| Compound | Symmetry | Case | Method | Remark | Result |
|---|---|---|---|---|---|
| In3Sn | Pm-3m | neutral Sn-on-In antisite, 32-atom cell, In-rich | HSE06 | doubtful: it includes the strain energy of another functional's geometry | E<sub>f</sub> -0.16 eV |
| Co3NiCu4 | Fmm2 | - | PET-OMat-S (machine-learned potential) | - | E<sub>f</sub> 0.15 eV per atom |
| trigonal SrAuSi | P-3m1 | calcium dopant on a strontium site (CaSr), 1 out of 18 | r²SCAN+SOC | - | D(E) averaged from about 0.4 eV below to about 0.4 eV above E<sub>F</sub> 0.533 states/eV per atom |
| monoclinic Cd<sub>6</sub>S<sub>2</sub>Se<sub>3</sub>Te | Cm | bismuth dopant on a selenium site (BiSe) (site 2 of 3), 1 out of 9 | r²SCAN+D4 | - | calculated largest E<sub>g</sub> near the Fermi energy 0.383 eV; calculated occupied-unoccupied gap 0.383 eV |
| monoclinic Ge<sub>2</sub>Si | C2 | - | LDA | doubtful: it includes the strain energy of another functional's geometry | E<sub>f</sub> 0.16 eV per atom |
| tetragonal Ag<sub>9</sub>ZnIn<sub>2</sub> | P4/mmm | neutral indium antisite on the silver site (InAg) (site 3 of 4), 24-atom simulation cell | r²SCAN+D3(BJ)+SOC | - | D(E) averaged from about 0.4 eV below to about 0.4 eV above E<sub>F</sub> 0.264 states/eV per atom |
| tetragonal Cu<sub>5</sub>Al<sub>11</sub> | P4mm | cadmium dopant on an aluminum site (CdAl) (site 7 of 7), x_Cd = 4.55% | r2SCAN | - | unit-cell edge length a 3.887 Å; c-axis length 15.37 Å; average distance from the impurity site to the 12 nearest atoms 2.799 Å; relative change in volume per atom 1.026 % |
| monoclinic In<sub>2</sub>Ga<sub>3</sub>PAs<sub>4</sub> | Cm | - | r2SCAN | - | unit-cell edge length a 7.114 Å; cell parameter along the b axis 20.49 Å; c-axis length 4.088 Å |